DFT results

When Cl on O's site in amorphous InGaZnO4 (cooled at 3 K/ps) (at an O site originally bonded to Zn at 1.99 Å, In at 2.03 Å, In at 2.05 Å) is calculated with HSE06 (relaxed in HSE06) (remark: a learned potential made the glass; not checked against measurements; one site in one model), the ΔE for filling V_O with ½Cl₂ (q = 0 → +1, EF = E_CBM, negative if favorable) is -1.41 eV and the ΔE for filling V_O with ½Cl₂ (q = +2 → +1, EF = E_CBM, negative if favorable) is -2.34 eV.